1. MnSbS2Br [C2/m], spins alternating (001) planes: r²SCAN (remark: doubtful: it includes the strain energy of another functional's geometry) ΔE vs. FM start 1.30 meV per Mn atom
2. BiGaMn2Pt2 [R3m], spin-restricted: PW91 (remark: doubtful: it includes the strain energy of another functional's geometry) ΔE vs. FM start 1462 meV per Mn atom
3. MnSeTeZn [R-3m], spin-restricted: r²SCAN (remark: doubtful: it includes the strain energy of another functional's geometry) ΔE vs. FM start 2101 meV per Mn atom
4. BaF4Mn [Cmc2_1], spin-restricted: GGA-PBE ΔE vs. FM start 2691 meV per Mn atom
5. Mn2P [P-62m], spin-restricted: GGA-PBEsol ΔE vs. FM start 75.01 meV per Mn atom
6. Ni2In-type GaMnPt, spin-restricted: GGA-PBEsol (remark: doubtful: it includes the strain energy of another functional's geometry) ΔE vs. FM start 1013 meV per Mn atom
7. CMn3Zn [Pm-3m], spin-restricted: rSCAN (remark: doubtful: it includes the strain energy of another functional's geometry) ΔE vs. FM start 677.2 meV per Mn atom
8. ScMn6Sn6 [P6/mmm], spins alternating (10-11) planes: LDA (VWN) (remark: doubtful: it includes the strain energy of another functional's geometry) ΔE vs. FM start 168.1 meV per Mn atom
9. Mn2O3 [R-3c], spin-restricted: r²SCAN (remark: doubtful: it includes the strain energy of another functional's geometry) ΔE vs. FM start 1010 meV per Mn atom
10. CsMnP [P4/nmm], antiferromagnetic order between adjacent (110) planes: LDA (remark: doubtful: it includes the strain energy of another functional's geometry) ΔE vs. FM start 125.1 meV per Mn atom
11. LaMnSi [P4/nmm], no spin: LDA (remark: doubtful: it includes the strain energy of another functional's geometry) ΔE vs. FM start -54.26 meV per Mn atom
12. MnSnSe3 [R3], no spin: RPBE (remark: doubtful: it includes the strain energy of another functional's geometry) ΔE vs. FM start 974.9 meV per Mn atom